According to rev-vdW-DF2//r2SCAN+rVV10, the reaction [C4H9O3P]* + Ru(tmm)(CO)3 → [C4H9O3P]Ru(tmm)(CO)2* + CO (Ru(tmm)(CO)3 = tricarbonyl(trimethylenemethane)ruthenium) at a full inhibitor layer of butylphosphonic acid (bound by BuPO3H2 → PC4H10O3* + H*; 2.8 per nm²), less one molecule per cell, on (0001) surface of wurtzite CoO bearing 5.7 bridging OH groups per square nanometre, representing cobalt native oxide (A = 1.40 nm² per cell) (remark: not checked against measurements; an unconfirmed saddle; this method nearly closes the oxide's gap) has a ΔE‡ relative to the separated reactants of 1.09 eV and a reaction barrier from the adsorbed state of 1.92 eV.

According to rev-vdW-DF2//r2SCAN+rVV10, the reaction [C4H9S]* + MoO2Cl2 → Cl* + [C4H9S]MoO2Cl at a full inhibitor layer of butanethiol (bound by BuSH + OH* → C4H9S* + H2O; 5.5 per nm²), less one molecule per cell, on hydroxylated (0001) surface of wurtzite ZnO with 5.6 bridging OH groups per nm² (A = 1.44 nm² per cell) (remark: not checked against measurements; from a constrained structure, not a true saddle; the polar slab has an unscreened field; the top may be a constrained point on the way into the layer) has a ΔE‡ relative to the separated reactants of 0.51 eV.

At the r2SCAN+rVV10 level, the reaction Y(MeCp)3 → C18H20Y* + H* (by C-H scission; Y(MeCp)3 = tris(methylcyclopentadienyl)yttrium) at a full inhibitor layer of (dimethylamino)trimethylsilane (bound by SiMe3(NMe2) → SiC5H14N* + ½ H2; 2.0 per nm²) on bare W(110) (1.48 nm² cell) (remark: not checked against measurements; the inhibitors move aside, over an unknown barrier) shows a ΔE‡ relative to the separated reactants of 0.49 eV, a reaction barrier from the adsorbed state of 1.27 eV, a ΔE‡ shift of the TS level by the inhibitor (inhibited − uninhibited, best site on each) of 4.27 eV and an energy change of reaction from isolated reactants to adsorbed products of -0.37 eV.

At the r2SCAN+rVV10 level, the reaction O-[C3H9Si]* + Si(NCO)4 → O-Si(NCO)3* + [C3H9Si]NCO at a full inhibitor layer of (dimethylamino)trimethylsilane (bound by SiMe3(NMe2) + H* → SiC3H9* + C2H7N; 0.7 per nm²) on methylated amorphous SiO2 (a model of SiOCH), with 2.8 Si-CH3 and 1.4 OH per nm² (1.45 nm² cell) (remark: not checked against measurements; one patch of a glass that a learned potential made; the slab may have a lower form) shows a ΔE‡ relative to the separated reactants of 1.63 eV, a reaction barrier from the adsorbed state of 2.40 eV, an energy change of reaction from isolated reactants to adsorbed products of -0.82 eV and a reaction energy including product desorption, relative to the separated reactants of -0.43 eV.